Computed values

## monoclinic hafnium oxide, C_i, total magnetization (μB): 0 for q = 0, 1 for q = -1, metastable minimum for q = 0
HSE06 + one-dimensional multiphonon theory results
remark: one charge is never the lowest (negative U); the host also self-traps holes; from an extrapolated curve; other routes probably dominate; depends on where the coupling is taken; such values missed their lab check badly, and real capture can be far faster
σp(T = 300 K) for direct multiphonon capture of a hole at a defect of charge -1: 2.2e-22 cm²
σp(T = 150 K) for direct multiphonon capture of a hole at a defect of charge -1: 1.6e-23 cm²
σp(T = 450 K) for direct multiphonon capture of a hole at a defect of charge -1: 4e-21 cm²
hole trapping coefficient at 300 K via direct multiphonon emission, trap charge state -1 prior to capture: 1.5e-15 cm³/s
Ea of the hole-capture cross-section σp(T) around 300 K (initial charge state q = -1): 0.16 eV